Calculated properties

1. polar Pca2_1 Hf0.5Zr0.5O2(111) slab between the (0001) faces of two ruthenium electrodes shorted together, 6 cation planes thick, ordered alloy, hcp Ru strained to fit the film, abrupt single-domain model, polarization counted from cubic fluorite, with 1/2 O removed and 1/2 N added for each outermost cation at its top interface, polarized toward the top interface: PBEsol on r²SCAN+rVV10 geometries (remark: not checked against measurements; includes any change in the interface's reconstruction) energy change from the stoichiometric interface (relative to O2 and N2 at 0 K, uncorrected) 1.74 eV per O replaced